Simulation summary

## the reaction NiO(tmeda)* → NiO* + tmeda* on Ni(111), tmeda: tetramethylethylenediamine
optB88-vdW//rev-vdW-DF2 results
remark: this method puts whole depositions too far uphill
reaction energy (each species adsorbed separately): 1.14 eV

## α-cristobalite SiO2(101) with 4.9 single silanols per nm², reaction O-Zr(C5H5)(NMe2)2* + H2 → O-ZrH(C5H5)(NMe2)* + HNMe2 (co-reactant's ligand exchange; following O-H* + ZrCp(NMe2)3 → O-Zr(C5H5)(NMe2)2* + HNMe2; the grafted Zr is bonded to one O of the surface), 1.63 nm² cell
rev-vdW-DF2//r²SCAN+rVV10 results
remark: not checked against measurements; other bonds change too
reaction energy (from the separated reactants to the separated products): -0.22 eV
reaction energy (from the separated reactants to the adsorbed products, before desorption): 0.00 eV

## OH/H-terminated AlN(10-10) (one OH per surface Al, one H per surface N), etch step *Al + *NH + HF(g) + HF(g) → *Al-F + *NH-H + HF(g) (HF splitting its H-F bond over Al and NH, with a second HF as the proton's relay), 0.93 nm² cell
RPBE//r²SCAN+rVV10 results
remark: not checked against measurements; other bonds change too; the surface is metastable, as it has a lower form
reaction energy (from the separated reactants to the separated products): 0.53 eV
reaction energy (from the separated reactants to the adsorbed products, before desorption): 0.17 eV
desorption energy of the gaseous product: 0.36 eV

## splitting of surface-bound HCOOH into surface-bound COOH and H on the ruthenium (10-15) surface already carrying 1.8 cyclopentadienyl ligands per square nanometer, 1.69 nm² cell
RPBE//rev-vdW-DF2 results
remark: not checked against measurements
reaction energy (each species adsorbed separately): -0.63 eV